DFT results

amorphous In-Ga oxide (In:Ga = 1:5), O atom (bonded to 1 In and 3 Ga; 2.81 Å from the defect) at an O vacancy holding one H (charge +1; as H on metal; the missing O was bonded to 1 In and 2 Ga; nearest metals Ga at 2.0 Å, In at 2.1 Å, Ga at 3.0 Å, Ga at 3.1 Å and Ga at 3.6 Å); r²SCAN (remark: such values missed their lab check; a learned potential made the glass); ¹⁷O quadrupole coupling constant (C_Q): 2.91 MHz; electric-field-gradient (EFG) asymmetry η: 0.26
[Mo(C<sub>2</sub>H<sub>3</sub>O<sub>2</sub>)(OH)<sub>3</sub>(H<sub>2</sub>O)<sub>2</sub>] (solvent: water), distorted octahedral, triplet, ligand bound by 1 carboxyl O; ligand, in any protonation state: acetate; B3LYP-D4/C-PCM with no outer waters; bond distance d(O–H) for the H with the most positive atomic charge: 0.973 Å; zero-point vibrational energy: 366.2 kJ mol⁻¹; coordination number of the Mo center: 6
elementary step *N<sub>2</sub>H<sub>4</sub> → 2 *NH<sub>2</sub> on Ir(211) in the presence of 9.1 preadsorbed NH species per nm², 1.09 nm² cell; optB88-vdW//rev-vdW-DF2 (remark: the same calculation in rev-vdW-DF2 missed its lab check on clean surfaces' barriers; the barrier may be too high, as the path starts above the reactants' lowest state; the saddle has no imaginary mode on a rigid slab; the layer rearranges into a higher form than its reference, and a lower one may exist; the barrier may be too low, as DFT didn't follow the whole path; any barrier to entering the layer is left out); transition-state energy relative to the gas-phase reactant: -0.29 eV
the reaction CH2CHCHCH* + O* → CH2CHCCH* + OH* on Rh(100); RPBE//rev-vdW-DF2; activation energy relative to the separately adsorbed reactants: 1.28 eV
amorphous In-Ga-Zn-O (In:Ga:Zn = 2:3:1), O atom (bonded to 3 Ga; 3.59 Å from the defect) at an O vacancy holding two H (charge 0; as two H on metals; the missing O was bonded to 2 In and 2 Ga; nearest metals Ga at 2.2 Å, In at 2.3 Å, In at 2.4 Å, Ga at 2.5 Å and In at 3.4 Å); HSE06 on r2SCAN geometries (remark: such values missed their lab check; a learned potential made the glass); ¹⁷O quadrupole coupling constant (C_Q): 4.79 MHz
GaF<sub>3</sub>(01-12) with a single GaF<sub>3</sub> unit added, ligand transfer F* + Si(CH3)4 → CH3* + SiF(CH3)3, which hands CH3 to the added Ga atom (originally bonded to 6 F), 2.01 nm² cell; r2SCAN+rVV10 (remark: not checked against measurements); ΔE<sub>ads</sub> before reaction (negative if bound): -1.07 eV; energy of reaction from isolated reactants to desorbed products, with the surface in its most stable structure found: -1.14 eV
monoclinic HfO<sub>2</sub>, aluminum–aluminum defect pair (AlHf–AlHf), net spin 1 μB at charge +1 and 0 μB at charge 0; DD-r2SCAN (remark: the same atoms are lower as another defect); generalized coordinate change ΔQ, charge states +1/0: 3.59 amu^½ Å; peak atomic displacement for the +1/0 charge-state pair: 0.14 Å
reaction Ru(chd)(CO)3* → Ru(CO)3* + chd* on Al-terminated RuAl(100) precovered with 4.3 C2H5 per nm², 1.61 nm² cell, chd: 1,3-cyclohexadiene; harmonic transition-state theory on RPBE//rev-vdW-DF2 (remark: any barrier to entering the layer is left out; may be too fast, as any rise to the separated fragments isn't counted); log10 γ (reaction probability per gas-phase collision with the surface, no blocking by the layer, 300 °C): -29.4
bare hexagonal La2O3(0001), surface O atom (bonded to 4 La; 0.9 Å below the adsorbate-free surface's top heavy atom; one of 3 alike) beside reacted hexafluorobutadiene (split into 3 × F (on La) and C4F3 (on La and O)), coverage 0.83 per nm²; r2SCAN on r2SCAN+rVV10 geometries (remark: other products may be lower); Bader charge on O in the ground state: -1.36 e; range of initial-state O 1s core-level shifts among like atoms (max − min): 0.11 eV
α-In<sub>2</sub>Se<sub>3</sub>-type monolayer of GaInS<sub>3</sub> (S-Ga-S-In-S from the bottom), the polar form is the one with its fourfold metal below, in a form with the polarity reversed, on its own relaxed lattice; r2SCAN+rVV10 (remark: not checked against measurements); ΔE relative to the polar phase: 545.43 meV per 5-atom cell
reaction Al(CH3)3* → Al(CH3)2* + CH3* on Al-terminated γ-TiAl(110) precovered with 4.4 N(CH3)2 per nm², 1.37 nm² cell; harmonic transition-state theory on optB88-vdW//rev-vdW-DF2 (remark: the same calculation in rev-vdW-DF2 missed its lab check on clean surfaces' barriers; the saddle has no imaginary mode on a rigid slab; the layer rearranges into a higher form than its reference, and a lower one may exist); log10 γ (reaction probability per gas-phase collision with the surface, no blocking by the layer, 300 °C): -15.4
MoSi<sub>2</sub>, step running along the [001] direction on the (110) facet, C11b structure, unreconstructed, one layer high; r2SCAN+rVV10 on rescaled PBEsol geometries (remark: this method missed its lab check); isolated-step energy per unit length (extrapolated from terrace widths of 4.5 to 11.3 Å): 154.1 meV/Å
corundum (Al<sub>2</sub>O<sub>3</sub>), tungsten at an interstitial site (W<sub>i</sub>), charge +2, spin 1, about S6 symmetry, nucleus: Al with 6 O at 1.81 to 2.00 Å, 2.89 Å from the atom with the most spin, mean of 6 alike; r2SCAN on HSE06 geometries (remark: the isotropic part lacks core polarization); isotropic ²⁷Al HFCC: 5.05 MHz; b(²⁷Al) = (A<sub>∥</sub> − A<sub>iso</sub>)/2: 0.66 MHz
InP:Ga (F-43m, N_Ga = 6.1×10²⁰ cm⁻³, 3.12% of In sites), periodic array of neutral dopants, at the undoped r2SCAN+rVV10 lattice, no spin-orbit coupling; HSE06 on r2SCAN geometries (remark: not checked against measurements); conduction electron group velocity as a fraction of the undoped band's at the filling level for one electron per dopant atom, corrected for folding by the dopant superlattice: 1; conduction-band spectral weight after unfolding, at the energy one electron per impurity atom would reach: 99 %; site-projected CB weight on Ga (at the filling level for 1 electron/dopant): 2.1 %; projected weight of the undoped conduction band on the atom to be replaced, at the level one electron per dopant would reach: 1.8 %
OH-terminated α-cristobalite SiO<sub>2</sub>(101) with 4.9 OH nm⁻² as single silanols, reaction O-AlMeCl* + NH2 → O-AlCl(CH2)* + NH3 (hydrogen abstraction by a radical; following O-H* + AlMe2Cl → O-AlMeCl* + CH4; the grafted Al is bonded to one O and one OH of the surface), 1.63 nm² cell; transition-state theory on HSE06-D3(BJ)//r2SCAN+rVV10 (remark: not checked against measurements; a lower path may exist; depends by tenths of an eV on whether the radical is hydrogen-bonded; depends on whether the radical takes a hydrogen bond); log10 of the reaction rate per free site (s⁻¹) from the gas phase at 1 Torr and 100 °C: 0.5; log10 of the reaction rate per free site (s⁻¹) from the gas phase at 1 Torr and 200 °C: 1.0; log10 of the reaction rate per free site (s⁻¹) from the gas phase at 1 Torr and 300 °C: 1.4; log10 of the reaction rate per free site (s⁻¹) from the gas phase at 1 Torr and 400 °C: 1.8; base-10 log of the elementary-step rate constant, in s⁻¹, from the adsorbed initial state at 100 °C: 6.5
reaction Ni(tmeda)Cl* + Al(CH3)3Cl* → Ni(tmeda)(CH3)Cl* + Al(CH3)2Cl* on Al-terminated Ni2Al3(10-11), tmeda: tetramethylethylenediamine; rev-vdW-DF2 (remark: this method puts whole depositions too far uphill; a bond is so stretched that an adsorbate may be little more than its pieces); energy change of the surface reaction, each species adsorbed on its own: -0.01 eV